* Ca2OF2 (space group P-3m1): SevenNet-l3i5 (machine-learned potential) elastic modulus C44 51.85 GPa, Poisson's ratio νH in the Hill approximation 0.301, longitudinal wave velocity of the polycrystalline aggregate 6.402 km/s, speed of sound (shear waves, polycrystal) 3.414 km/s, θD from the mean sound velocity 470.9 K
* Ca2MgGeN (space group P4/mmm): SevenNet-l3i5 (machine-learned potential) elastic modulus C44 44.51 GPa, Poisson's ratio νH in the Hill approximation 0.241, longitudinal wave velocity of the polycrystalline aggregate 6.243 km/s, speed of sound (shear waves, polycrystal) 3.646 km/s, θD from the mean sound velocity 443.9 K
* NiPd2Fe (space group P4/mmm): EAM (force field) elastic modulus C44 82.20 GPa, Poisson's ratio νH in the Hill approximation 0.363, longitudinal wave velocity of the polycrystalline aggregate 4.793 km/s, speed of sound (shear waves, polycrystal) 2.220 km/s, θD from the mean sound velocity 314.5 K
* HfMo2Si3C6 (space group P3m1): PET-OMat-S (machine-learned potential) elastic modulus C44 29.38 GPa, Poisson's ratio νH in the Hill approximation 0.350, longitudinal wave velocity of the polycrystalline aggregate 6.739 km/s, speed of sound (shear waves, polycrystal) 3.239 km/s, θD from the mean sound velocity 470.9 K